Computed values

Formula, Space group, System, Theory, Remark, Average transverse strain [%]
Zr4MoC5, R-3m, +1.6% uniaxial strain along [0001], DFT (r2SCAN), -, -0.368
PbCdSeTe, R3m, uniaxial strain ∥ [11-20]: -3%, DFT (r2SCAN), -, 1.044
tetragonal perovskite PbTiO3, -, uniaxial strain ∥ [110]: +1.5%, DFT (PBE), -, -0.812
YSc2N3, P-3m1, uniaxial strain ∥ [0001]: +1%, DFT (PBE), -, -0.182
InCu7O4, P2/m, uniaxial strain ∥ [001]: +2%, DFT (PBEsol), -, -1.121
wurtzite BeO, -, uniaxial strain ∥ [11-20]: +3%, DFT (PBEsol), -, -0.617
Cu2ZrP2, P-3m1, uniaxial strain ∥ [0001]: -2.4%, DFT (PBEsol), doubtful, 0.666
NiAs-type TiSb, P63/mmc, +2% uniaxial strain along [0001], DFT (PBEsol), -, -0.899
ordered Ge0.2Si0.8, R3m, uniaxial strain ∥ [0001]: +1%, DFT (PBE), -, -0.155
Pb3S2Te, I4/mmm, uniaxial strain ∥ [001]: -1%, DFT-LDA, -, 0.077
ordered TiTa0.5Nb0.5Ru2, P4/mmm, uniaxial strain ∥ [110]: -1%, DFT (r2SCAN), -, 0.341
AlAsO4, P3121, -1.6% uniaxial strain along [0001], DFT (PBE), -, 0.440
Cu2ZnSnS4, I-4, uniaxial strain ∥ [001]: -2.25%, DFT (PBEsol), -, 0.895
SrIn2SbP, P6_3mc, uniaxial strain ∥ [0001]: +0.5%, DFT (PBE), -, -0.119
In3GaSe4, P3m1, -1% uniaxial strain along [11-20], PBE+D3(BJ), -, 0.234
trigonal K2GeF6, -, uniaxial strain ∥ [0001]: -1%, DFT (PBEsol), -, 0.180
TiMoS2Se2, P3m1, +1% uniaxial strain along [11-20], PBE+D3(BJ), -, -0.218
WCo3PtNi3, P-4m2, uniaxial strain ∥ [110]: +2%, DFT (r2SCAN), -, -0.558
Cr2O3, R-3c, uniaxial strain ∥ [0001]: -2.25%, DFT (PBEsol), -, 0.966
wurtzite CuI, -, uniaxial strain ∥ [0001]: +1%, DFT (PBE), -, -0.253
Ti12In2TlSn, P-6m2, uniaxial strain ∥ [0001]: +2.25%, DFT (PBEsol), -, -0.542
PtCoOSe, R3m, uniaxial strain ∥ [11-20]: +3%, DFT (PBE), -, -0.869
Ta2NbN3, P-62m, +3% uniaxial strain along [0001], DFT (PBEsol), -, -0.629
ordered In0.5Al0.5P, P-4m2, uniaxial strain ∥ [001]: -0.5%, DFT (PBEsol), -, 0.174